DFT results

2H-NbSe2 in P63/mmc, neutral Se vacancy, 24-atom cell, Nb-rich by r2SCAN+D3(BJ) → defect formation energy 0.85 eV
niobium monoxide (NbO) in Pm-3m, no. 221, neutral O monovacancy (V_O), 24-site supercell, μ_O at the O-rich limit by PBE (remark: doubtful: it includes the strain energy of another functional's geometry) → defect formation energy 5.59 eV